Computed values

Mo2IrAg2Pt3 (Pmm2), -1% uniaxial strain along [001] by DFT (r2SCAN) -> cell parameter a 2.759 Å, unit-cell parameter b 4.573 Å, cell parameter along the c axis 9.760 Å, ρ 15.98 g/cm³, average nearest-neighbor distance 2.759 Å, minimum first-shell distance around Pt 2.759 Å
ordered Ba0.8Ca0.2O (I4/m, no. 87) by MACE-MPA-0 (machine-learned potential) -> Hill-averaged shear modulus GH 37.35 GPa, Young's modulus E in the Hill approximation 94.25 GPa, C11 117.4 GPa, C12 41.53 GPa, C13 38.83 GPa, C33 120.6 GPa
magnesium mercury sulfide (MgHg2S3) (Cc, no. 9) by DFT (r2SCAN) -> average of the 4 shortest interatomic distances from the S site 2.529 Å
Cd3Be5S4Se4 (P3m1, no. 156) by MACE-MPA-0 (machine-learned potential) (remark: without LO-TO splitting) -> highest-frequency Γ mode without LO–TO splitting 586 1/cm
IrPd2 (I4/mmm) by revTPSS -> electronic density of states near the Fermi level (within about 0.2 eV) 1.737 states/eV per atom, Fermi-surface average of vF 3.273 10⁵ m/s
ordered In0.6Ga0.4Sb (I-4m2, no. 119) by DFT (PBEsol) -> volume 32.2 Å3/atom
ordered Ga0.5Al0.5As (Pmc2_1, no. 26) by GW (G0W0 from r2SCAN) -> theoretical bandgap 1.84 eV
TlCdCrBr6 (P312) by vdW-DF2 (remark: doubtful: it includes the strain energy of another functional's geometry) -> formation energy per atom -1.12 eV/atom
Pb2ZnO2Cl2 (C2/m, no. 12), (001) biaxial strain, ε = -1.5% by r2SCAN+rVV10 -> d_max from Cl to its first coordination shell 2.691 Å, relative change in the (001) interplanar spacing 1.631 %
Ti-Fe-Zn compound TiFe2Zn (P4/mmm, no. 123) by r2SCAN+SOC (remark: doubtful) -> total magnetic moment per atom 0.77 μ_B/atom
cesium lithium mercury fluoride (CsLiHgF6) (P-31c, no. 163) by DFT (PBEsol) -> volume 18.5 Å3/atom
calcium lead telluride (CaPbTe2) (P4/mmm, no. 123), at the lattice parameters of CaSnTe2 by DFT (r2SCAN) -> bulk modulus B 48 GPa
ordered Al0.5Ga0.5B2 (Immm, no. 71) by DFT (r2SCAN) -> volume 8.9 Å3/atom
CaPbTeO6 (P312, no. 149) by MACE-MPA-0 (machine-learned potential) -> volume 14.6 Å3/atom
In3AlP2Sb2 (Amm2, no. 38), -1% [100] uniaxial strain by DFT (r2SCAN) -> d_max from P to its first coordination shell 2.608 Å, ⟨ε⊥⟩ 0.266 %
strontium tantalum oxide (SrTaO3) (I4/mcm, no. 140), +0.5% [110] uniaxial strain by DFT (PBEsol) -> electronic density of states near the Fermi level (within about 0.2 eV) 0.242 states/eV per atom, strain-induced change in total energy 0.265 meV per atom, uniaxial stress σ (positive in tension) 1.587 GPa